Calculated properties

DFT (r2SCAN) gives an O atom (bonded to 1 Ga and 2 Zn; 2.79 Å from the defect) at an O vacancy holding one H (charge -1; as H on metal; the missing O was bonded to 1 Ga and 2 Zn; nearest metals Zn at 1.5 Å, Ga at 1.6 Å, Zn at 1.9 Å, Ga at 3.2 Å and Zn at 3.2 Å) in amorphous Ga-Zn oxide (Ga:Zn = 1:2) (remark: such values missed their lab check; a learned potential made the glass; metals trap two of the electrons, and in HSE06 such forms are almost never as stable as charge +1; the sign means little, as η is near 1) a ¹⁷O quadrupole coupling constant (C_Q) of 4.10 MHz and an asymmetry η_Q of the quadrupole coupling tensor of 0.93.
r²SCAN+rVV10 gives a Si atom (bonded to 3 O and C) of intact adsorbed SiPh(OMe)3 on uncovered (110) face of molybdenum (coverage 0.65 per nm²) a minimum Si–O bond length of 1.64 Å, a largest bond length d(Si–O) of 1.67 Å, a d(Si–C) of 1.80 Å and a vertical offset Δz from the highest non-H atom of the pre-adsorption surface of 2.9 Å.
RPBE on rescaled r²SCAN geometries predicts that I trapped at a vacancy of Ni in NiSi in Pnma (remark: not checked against measurements; the lowest interstitial has a host atom off its site, which may take a high barrier to reach; the small cell strains the interstitial, raising its energy) has a log10 of the vacancy-to-host-atom ratio at which half of the iodine is trapped at 100 °C of -27.9, a log10 of the vacancy-to-host-atom ratio at which half of the iodine is trapped at 400 °C of -15.5 and a log10 of the vacancy-to-host-atom ratio at which half of the iodine is trapped at 800 °C of -9.8.
hybrid DFT (HSE06) gives S on N's site in wurtzite AlN in P63mc (charge 0, spin 1/2, about Cs symmetry, nucleus: Al with 3 N at 1.88 to 1.89 Å and 1 S at 2.31 Å, with the most spin) (remark: the isotropic part lacks core polarization) an a_iso(²⁷Al) of 225 MHz and a ²⁷Al anisotropic hyperfine constant b (A∥ = a + 2b) of 28.6 MHz.